Simulation summary

Na2O in Pnma
functional: optB88-vdW
E_f: -1.45 eV per atom
measured: Na2O (Fm-3m): formation enthalpy -414.22 kJ/mol (298.15 K)

InGaAl2P4 in Pmm2
functional: MS1
E_f: -0.54 eV per atom

GaIr₇ in Fm3̄m, No. 225
functional: r2SCAN+rVV10
E_f: -0.08 eV per atom

Cu₆PdRh in P4/mmm, No. 123
functional: MS2
remark: doubtful: it includes the strain energy of another functional's geometry
E_f: -0.01 eV per atom

Ga₂Na₂SeTe₃ in C2, No. 5
functional: SevenNet-l3i5 (machine-learned potential)
E_f: -0.66 eV per atom

CSi₃ in P3m1, No. 156
functional: WC
E_f: 0.28 eV per atom

Rb₃AsO₄ (rubidium arsenate) in P6₃, No. 173
functional: r²SCAN
E_f: -1.78 eV per atom
measured: Rb3AsO4 (phase not stated): formation enthalpy -1669 kJ/mol (single crystal, 298.15 K)

BiPdOs in F4̄3m, No. 216
functional: optB88-vdW
E_f: 1.07 eV per atom

InGa4As5 in I-4m2
functional: vdW-DF-cx
E_f: -0.26 eV per atom

ZnCuAu in P3m1, No. 156
functional: HSE06
E_f: -0.15 eV per atom

CuRh₂Zr in Fm3̄m, No. 225
functional: optB86b-vdW
E_f: -0.54 eV per atom

In5N2PSb2 in Cm
functional: SevenNet-l3i5 (machine-learned potential)
E_f: 0.11 eV per atom

zinc-blende indium bismuthide
functional: RPA@r2SCAN
E_f: 0.01 eV per atom

SrBa₂S₃ in P3̄m1, No. 164
functional: PBEsol
E_f: -2.17 eV per atom

La2AgAu in R-3m
functional: AM05
E_f: -0.31 eV per atom

RbK₂PS₄ in I4̄2m, No. 121
functional: SOGGA
E_f: -0.93 eV per atom